We ran GGA-PBEsol on cubic IrCaP (#198) and found that its volume is 19 Å³ per atom. When a nanosheet of monoclinic SbAsTe3 (#12) (1-layer slab) is calculated with rVV10, the computed lowest direct band-gap energy E_dir is 0.717 eV. We ran rSCAN on monoclinic Pt3NiCo2Si6 (#6) (remark: doubtful: it includes the strain energy of another functional's geometry) and found that its E_f is -0.5 eV atom⁻¹. When S_N (next to 2 Al, 3 In and 1 Sc) in monoclinic AlIn2ScN4 (#10) (substituted fraction x = 1/16) is calculated with MS0 (remark: doubtful: it includes the strain energy of another functional's geometry), the substitution energy is 1.4 eV. We ran HSE on the trigonal Mo2Ti (11-20) surface (#164) (8.8 Å thick) and found that its density of states within about 0.2 eV of the Fermi energy is 0.880 states/eV per atom. When the rhombohedral Al2Co3Ti2 (11-20) surface (#160) (5.5 Å thick) is calculated with r²SCAN (remark: doubtful: the cells may differ in a second way, such as a distortion that only some of them made, so their differences needn't come from the stated change), the density of states within about 0.2 eV of the Fermi energy is 0.575 states/eV per atom. We ran DFT-LDA on triclinic HgZn3BeTe5 (#1) (remark: doubtful: it includes the strain energy of another functional's geometry) and found that its alloy formation enthalpy from the I-4 parent compounds BeZn4Te5 and BeHg4Te5 is 2.495 meV per atom. When the orthorhombic PtRh2V (100) surface (#40) (4.3 Å thick) is calculated with MS1, the density of states within about 0.2 eV of the Fermi energy is 1.277 states/eV per atom. When the rhombohedral SnAgCl3 (0001) surface (#148) (12.0 Å thick) is calculated with AM05, the IP is 6.5 eV. We ran HSE12s on the (100) surface of Mg2AgAlS4 (I-42m) (11.3 Å film) and found that its computed lowest direct band-gap energy E_dir is 2.682 eV. When the (100) surface of InGa4Sb5 (Imm2) (8.8 Å film) is calculated with r²SCAN, the computed lowest direct band-gap energy E_dir is 0.875 eV. When the cubic Al3V2 (001) surface (#213) (10.0 Å thick) is calculated with HSE, the WF is 4.2 eV.